First-principles data

WMo2, (010) film, about 9 Å thick ({110} on the underlying cubic axes); vdW-DF; work function φ: 4.38 eV
(110) cubic Ni2ZnCu surface (Fm-3m), d_slab = 4.0 Å; DFT (LDA); work function φ: 5.06 eV
VSnSeS3, sheet; DFT-PBE; work function φ: 5.62 eV
(100) orthorhombic TiVGe2 surface (Imm2), d_slab = 8.0 Å; DFT-PBEsol; work function φ: 3.96 eV
C49 TiSi2 (Cmcm), (001) surface, 7.1 Å film; revPBE; work function φ: 4.32 eV [observed: TiSi2 (Fddd): work function 4 eV (approximate mid-value of reported values)]
(010) orthorhombic CoFe surface (Imma), d_slab = 4.0 Å; DFT-PBE; work function φ: 3.55 eV
(11-20) delafossite PtCoO2 surface, d_slab = 7.0 Å; DFT-PBEsol; work function φ: 4.60 eV
(100) tetragonal rutile VO2 surface, d_slab = 11.3 Å; DFT-PBE; work function φ: 5.73 eV [observed: VO2 (P21/c): work function 4.81 eV]
(110) tetragonal AuInSn surface (I4mm), d_slab = 9.3 Å; DFT-PBE; work function φ: 4.13 eV
(100) monoclinic WMoIn2As2 surface (C2/m), d_slab = 9.3 Å; RPBE; work function φ: 3.97 eV
AlSb (R-3m), sheet, 1 layer; r2SCAN+D3(BJ) (remark: doubtful); work function φ: 4.31 eV [observed: AlSb (zincblende, F-43m): work function 4.86 eV]
(10-10) C14 ZrOs2 surface, d_slab = 13.4 Å; DFT-PBEsol; work function φ: 4.02 eV
(001) orthorhombic Ru2Pt surface (Immm), d_slab = 4.1 Å; DFT-PBE; work function φ: 4.24 eV
(11-20) rhombohedral RuNiAl4 surface (R-3m), d_slab = 4.0 Å; DFT (LDA); work function φ: 4.55 eV
(11-20) hexagonal ordered TaAs0.5P0.5 surface (P-6m2), d_slab = 5.0 Å; revPBE; work function φ: 4.20 eV
WMoSi4 (Cmme), (110) surface, 3.9 Å film; rSCAN; work function φ: 5.07 eV
VWCN (R3m), (11-20) surface, 9.0 Å film; DFT-PBEsol; work function φ: 4.52 eV
(001) B1 InN surface, d_slab = 11.8 Å; DFT-PBE (remark: doubtful); work function φ: 4.29 eV
(110) monoclinic CoAl7 surface (P2/m), d_slab = 9.6 Å; DFT-r2SCAN; work function φ: 4.14 eV
(010) orthorhombic RuPdGe2 surface (Pmn2_1), d_slab = 5.8 Å; HSE03; work function φ: 4.92 eV
(100) tetragonal BaNiS2 surface (P4/nmm), d_slab = 8.7 Å; DFT-PBE; work function φ: 3.93 eV
(010) orthorhombic NbIrGe surface (Pnma), d_slab = 5.9 Å; DFT-PBE; work function φ: 4.60 eV
SiPb (P63mc), (11-20) surface, 6.6 Å film; DFT-PBE; work function φ: 4.81 eV
(110) B2 CoAl surface (Pm-3m), d_slab = 16.2 Å; RPBE; work function φ: 4.77 eV